Calculated properties

Task: estimate the DFT-HSE06 result for a sheet of FeTa2S6 in C2/m (1 layer) (remark: doubtful).
Answer: calculated band gap 0.4 eV

Q: What does DFT-r2SCAN give for CsRbBr2F12 in R-3m?
A: The energy of formation is -1.6 eV per atom.

Q: What does DFT-HSE06 give for ZrPd$_{2}$Au in I4/mmm?
A: The calculated band gap is 0.0 eV.

Task: estimate the AM05 result for a neutral N vacancy defect (Vac$_\text{N}$) in PbC$_{2}$N$_{2}$S$_{2}$ in C2/c (vs. pure elements, 28 atoms/cell) (remark: doubtful: it includes the strain energy of another functional's geometry).
Answer: defect formation energy 2.7 eV

Task: estimate the DFT-r2SCAN result for ordered CsK$_{0.75}$Rb$_{0.25}$HgTe in P222.
Answer: mean electron mass 0.52 electron masses

Task: estimate the MACE-MPA-0 (machine-learned potential) result for Li replacing Ga (Li$_\text{Ga}$) (site 1 of 3) in Sr$_{2}$Ir$_{3}$PtGa$_{4}$ in P$\bar{4}$m2 (on 1 of 16 sublattice sites).
Answer: substitution energy 1.0 eV

Q: What does DFT-HSE06 give for a (311)-oriented fluorite calcium fluoride surface (9.8 Å thick layer)?
A: The electron affinity is 1.2 eV.

Q: What does GAM give for Br replacing Te (Br$_\text{Te}$) (next to 3 Hf) in a sheet of Hf$_{3}$SnSe$_{6}$Te$_{2}$ (on 1 of 6 sublattice sites) (remark: doubtful)?
A: The work function is 5.1 eV.

Q: What does DFT-r2SCAN give for a neutral Y vacancy defect (Vac$_\text{Y}$) (site 1 of 2) in Y$_{3}$Sc$_{2}$In$_{3}$N$_{8}$ in C2/m (32-atom simulation cell) (remark: doubtful: the moment doesn't fit the electron count, so bands are partly filled on this k-mesh)?
A: The calculated widest gap near the Fermi level is 1.696 eV and the calculated gap between filled and empty levels is 0.000 eV.

Task: estimate the MEAM (force field) result for FeNi$_{4}$ in C2/m (remark: without LO-TO splitting).
Answer: top optical phonon 294 cm⁻¹

Q: What does DFT (LDA) give for FrCs$_{3}$CuBr$_{3}$ in Amm2 (remark: doubtful: it includes the strain energy of another functional's geometry)?
A: The energy of mixing from Fr4CuBr3 and Cs4CuBr3 in the Cmmm structure is -0.567 meV/atom.

Task: estimate the DFT-r2SCAN result for a (10$\bar{1}$0)-oriented LuIrSn surface in P$\bar{6}$2m (12.9 Å thick layer).
Answer: calculated band gap 0.0 eV

Q: What does r2SCAN+SOC give for a (001)-oriented LuSn$_{2}$ surface in Cmcm (10.6 Å thick layer)?
A: The density of states within about 0.2 eV of the Fermi level is 0.562 states/eV per atom.

Q: What does DFT-PBEsol give for CsNa2TaSe4 in I-42m?
A: The elastic constant C33 is 24.50 GPa, the elastic constant C44 is 4.61 GPa, the highest zone-centre vibration of the computed cell is 272.5 cm⁻¹, the Poisson's ratio (Hill average) is 0.347, the longitudinal speed of sound in a polycrystal is 2.535 km/s and the transverse speed of sound in a polycrystal is 1.226 km/s.

Q: What does DFT-r2SCAN give for a neutral Ru vacancy defect (Vac$_\text{Ru}$) in RuRhCo in I4mm (27-atom simulation cell)?
A: The mean outward shift of the defect site's first shell of neighbours is 0.006 Å and the largest shift of a host atom is 0.066 Å.

Q: What does DFT-PBEsol give for a neutral Ge-on-I antisite (Ge$_\text{I}$) (site 1 of 2) in Sr$_{4}$GeTeI$_{2}$ in P2/m (vs. pure elements, 32 atoms/cell)?
A: The defect formation energy is 3.2 eV.

Task: estimate the DFT-r2SCAN result for Pt replacing Ir (Pt$_\text{Ir}$) (next to 7 Ir and 5 Ti) in TiIr$_{2}$ in C2/m (on 1 of 24 sublattice sites).
Answer: substitution energy -0.3 eV

Q: What does r2SCAN+rVV10 give for Fe replacing Al (Fe$_\text{Al}$) (next to 6 Al, 3 Co, 2 Rh and 3 Ru) in RuRhCoAl$_{3}$ in P3m1 (on 1 of 18 sublattice sites) (remark: doubtful: it includes the strain energy of another functional's geometry)?
A: The substitution energy is 1.4 eV.

Task: estimate the DFT-PBEsol result for Ir$_{4}$Bi$_{3}$AsS$_{4}$ in R3 (remark: doubtful).
Answer: mean electronic relative permittivity 21.14 and long-wavelength refractive index (mean over directions) 4.597

Q: What does DFT-r2SCAN give for a neutral interstitial O atom (O$_\text{i}$) in Zr$_{8}$C$_{3}$N$_{2}$ in C2/m (26-atom simulation cell)?
A: The density of states within about 0.4 eV of the Fermi level is 0.354 states/eV per atom.

Task: estimate the BEEF-vdW result for a (001)-oriented Pd$_{5}$Al$_{2}$ surface in C2/c (3.6 Å thick layer) (remark: doubtful: it includes the strain energy of another functional's geometry).
Answer: surface energy 1.5 J/m²

Task: estimate the r2SCAN+SOC result for the (101) surface of Nb2Rh in I4/mcm (6.0 Å film) (remark: doubtful: it includes the strain energy of another functional's geometry).
Answer: surface energy 2.5 J/m²

Q: What does v2-sregTM give for the (100) surface of Ca5LaN4 in C2/m (22.7 Å film)?
A: The density of states within about 0.2 eV of the Fermi level is 0.328 states/eV per atom.

Task: estimate the DFT-r2SCAN result for a neutral Ga vacancy defect (Vac$_\text{Ga}$) (site 4 of 7) in Ga$_{7}$NP$_{2}$As$_{4}$ in P1 (28-atom simulation cell) (remark: doubtful: the cells may differ in a second way, such as a distortion that only some of them made, so their differences needn't come from the stated change).
Answer: calculated widest gap near the Fermi level 0.653 eV